Simulation summary

At the PBEsol level, the (100) surface of ordered W0.8Mo0.2 (C2/m) (12.9 Å film) shows an electronic DOS in a window of about ±0.2 eV centered on the Fermi energy of 0.724 states/eV per atom.
According to PBEsol, the (10-11) surface of Fe2O3 (diiron trioxide) (R-3c) (5.8 Å film) has an electronic DOS in a window of about ±0.2 eV centered on the Fermi energy of 0.780 states/eV per atom, a spin polarization near the Fermi level of -48.70 % and a largest single-site spin moment (m_max) of 2.414 μB.
At the PBEsol+D3 level, the (101) surface of BaCu2As2 (I4/mmm) (11.8 Å film) shows an electronic DOS in a window of about ±0.2 eV centered on the Fermi energy of 0.485 states/eV per atom.
At the LDA level, an atomically thin sheet of FeBi2Se4 (R-3m) (1 layer) shows an electronic DOS in a window of about ±0.2 eV centered on the Fermi energy of 0.697 states/eV per atom, a spin polarization near the Fermi level of -94.52 % and a largest single-site spin moment (m_max) of 3.266 μB.